Compound	Space group	Case	Functional	Result
(100)-oriented BiIrSe surface	P2_13, No. 198	top layer BiSe, then Ir, from the bulk band edges	HSE06	ionization energy 5.22 eV
(010)-oriented SnVO4 surface	Cmmm, No. 65	top layer O, then SnVO2, from the bulk band edges	HSE06	electron affinity 4.74 eV
(100)-oriented Np2Co2In surface	P4/mbm, No. 127	top layer a half-occupied layer of In, then Co	r2SCAN	work function 3.76 eV
(101)-oriented NdRh2Si2 surface	I4/mmm, No. 139	top layer a half-occupied layer of Nd, then Rh	r2SCAN	work function 2.91 eV